DFT-r2SCAN run on Mg3HfNi8Ga4 in Pmmm finished: calculated energy gap = 0.00 eV
r2SCAN+DMFT on the frontier bands at 600 K, paramagnetic run on monoclinic Ba₃CdCo₂O₆ in C2, bands: r2scan, kelvin: 600 finished: paramagnetic gap from DMFT on the frontier bands = 2.3 eV, long-lived local moment along one axis from paramagnetic DMFT on the frontier bands = 3 μ_B
DFT-HSE06 run on monoclinic ordered HgAs₁.₅P₀.₅ in Cm finished: calculated energy gap = 0.00 eV
DFT-HSE06 run on monoclinic CuMg₅O₆ in C2/m (remark: without scattering by spins) finished: a-axis lattice thermal conductivity at room temperature (BTE, HSE06) = 13.03 W/(m K), HSE06-BTE κl ∥ b at room temperature = 14.54 W/(m K), HSE06 lattice thermal conductivity κ_lat in the c direction at room temperature from the phonon Boltzmann equation = 12.84 W/(m K), average isotopically pure lattice thermal conductivity at room temperature (BTE, HSE06) = 14.09 W/(m K), phonon thermal conductivity in the direction of highest conductivity at room temperature from HSE06 Boltzmann transport calculations = 14.69 W/(m K)